First-principles data

HSEsol predicts that orthorhombic Cu2BiSbS4 (space group Pmn2_1) (remark: doubtful: it includes the strain energy of another functional's geometry) has an energy of mixing from CuBiS2 and CuSbS2 in the Pnma structure of 1.567 meV/atom.